[DFT (PBEsol)] CaAg in Cmcm, r2SCAN structure, axes a < c < b: ballistic conductance per area (across the (001) plane) = 0.631 ×10¹⁵ S/m², ballistic conductance per area (across the (100) plane) = 0.419 ×10¹⁵ S/m², ballistic conductance per area (across the (010) plane) = 0.479 ×10¹⁵ S/m², ballistic conductance per area (across the (110) plane) = 0.437 ×10¹⁵ S/m², ballistic conductance per area (across the (101) plane) = 0.579 ×10¹⁵ S/m², ballistic conductance per area (across the (011) plane) = 0.621 ×10¹⁵ S/m²